Calculations on CsCl-type CsBr (Pm-3m) (at 8 GPa) with PBE yield a hole mass (harmonic mean over directions) of 0.726 m_e.